Calculations on the initial uptake of tricarbonyl(2,3-dimethylbutadiene)ruthenium with no inhibitor on Mo(110), with half a layer of O in threefold hollows (2×1) versus methylated amorphous SiO2 (a model of SiOCH), with 2.8 Si-CH3 and 1.4 OH per nm² (precursor at 10 Pa) with transition-state theory on r2SCAN+rVV10 (no better than guessing on published processes) (remark: this method missed its lab check on sticking probabilities; first steps on ideal surfaces, not a film's selectivity; one patch of a glass that a learned potential made; the slab may have a lower form; this approach missed its lab check on selectivity; uptake on O-covered Mo may be too high; uptake on SiOCH may be too low) yield a log10 of the uptake rate on O-covered Mo over that on SiOCH (150 °C) of 13.3.